{"formula": "O vacancy with 2 neighboring O replaced by 2 N, near the a-Al2O3/a-SiO2 interface", "case": "0.6 Å deep in a-Al2O3, measured from interface 1", "xc": "r2SCAN meta-GGA", "remark": "one site in one model; the glass itself may hold the carrier; includes a wider rearrangement of the stack; the same calculation in HSE06 missed its lab check", "transition level above valence band of amorphous Al2O3 (-1/-2) [eV]": 4.36}
{"formula": "interstitial oxygen close to the interface of a-Al2O3 on 1L MoS2", "case": "0.2 Å into the monolayer MoS2 from interface 1, bonded to 1 S at charge 0, bonded to 1 Al + 1 S at charge -2", "xc": "HSE06+D3(BJ)", "remark": "one site in one model; one charge is only metastable; includes a wider rearrangement of the stack; not converged with the cell's size; this method missed its lab check", "transition level above valence band of amorphous Al2O3 (-1/-2) [eV]": 2.77, "transition level below conduction band of amorphous Al2O3 (-1/-2) [eV]": 2.67}